CaMnF5 (C2/c) | r2SCAN+rVV10 | largest atomic moment: 3.20 μB | magnetisation: 0.00 T | lead of parallel spins over the best other order: -28 meV per magnetic atom
cubic Hf3LiH8 (No. 221) | DFT (r2SCAN) | formation energy: -0.52 eV per atom